Simulation summary

InHgAsSe [No. 160], (01-15)-oriented surface
functional: r2SCAN meta-GGA
E_surf: 0.48 J/m^2

CaMgGe [Pnma], (100) surface
functional: r2SCAN meta-GGA
E_surf: 0.88 J/m^2

Au₄Pd₇Ce [No. 2], (101)-oriented surface
functional: RPBE
E_surf: 0.82 J/m^2

Ta4MoFe [Cmmm], (100) surface
functional: r2SCAN meta-GGA
E_surf: 2.89 J/m^2

LiNbO3-type lithium tantalate, (11-20)-oriented surface
functional: r2SCAN meta-GGA
remark: perhaps lowered by a distortion
E_surf: 1.43 J/m^2

WYN₂ [No. 2], (100)-oriented surface
functional: r2SCAN meta-GGA
remark: perhaps lowered by a distortion
E_surf: 1.65 J/m^2

CuPt₃Y₂ [No. 166], (20-25)-oriented surface
functional: r2SCAN meta-GGA
remark: perhaps lowered by a distortion
E_surf: 1.47 J/m^2

Bi₃Pb₅ [No. 140], (213)-oriented surface
functional: r2SCAN+rVV10
E_surf: 0.45 J/m^2

Ti₂ZrO [No. 65], (001)-oriented surface
functional: r2SCAN meta-GGA
E_surf: 2.35 J/m^2

Pt₂La₃Si₃ [No. 63], (130)-oriented surface
functional: r2SCAN meta-GGA
E_surf: 1.01 J/m^2

W₂RbO₆ [No. 160], (11-20)-oriented surface
functional: r2SCAN meta-GGA
E_surf: 0.72 J/m^2

GaCd₂CuTe₄ [No. 82], (102)-oriented surface
functional: r2SCAN meta-GGA
E_surf: 0.32 J/m^2

Ni₇Zr₂ [No. 12], (11-1)-oriented surface, spin-unpolarized
functional: r2SCAN meta-GGA
E_surf: 2.41 J/m^2

RuCr₂ [No. 227], (211)-oriented surface
functional: r2SCAN meta-GGA
E_surf: 2.45 J/m^2

AgZrSc₂ [No. 225], (111)-oriented surface
functional: r2SCAN meta-GGA
E_surf: 1.39 J/m^2

Sc₅Sb₄Se [No. 71], (010)-oriented surface
functional: r2SCAN meta-GGA
E_surf: 0.53 J/m^2